With PBEsol, we obtain for Zr3CN2 (space group P-3m1) a formation enthalpy of -1.63 eV per atom.

Calculations on Ag2InGaSe2Te2 (space group C2) (+2% biaxial strain in the (001) plane) with PET-OMAD-S+D3(BJ) (machine-learned potential) yield a minimum optical phonon frequency ω_min at the Γ point (imaginary modes negative) of 17.39 cm⁻¹.

With PET-OMAD-S (machine-learned potential), we obtain for Sn2GeSi2 (space group R-3m) a formation enthalpy of 0.13 eV per atom.

With r2SCAN+rVV10, we obtain for Sn2Bi2STe4 (space group P-3m1) a hole conductivity effective mass (directional harmonic mean) of 0.137 mₑ.

Calculations on Cd2MgSTe2 (space group Cm) with PBEsol yield a formation enthalpy of -0.62 eV per atom.

With r2SCAN+D3(BJ), we obtain for 1T-VSe2 (space group P-3m1) (+1.6% biaxial strain in the (0001) plane) a strain perpendicular to the (0001) plane of -2.014 %.

Calculations on AuGa (space group P-6m2) with r2SCAN yield a D(E) averaged from about 0.2 eV below to about 0.2 eV above E_F of 0.276 states/eV per atom and a ⟨v_F⟩ of 11.77 10⁵ m/s.

With revTPSS, we obtain for TaMoZn4 (space group F-43m) a formation enthalpy of -0.13 eV per atom.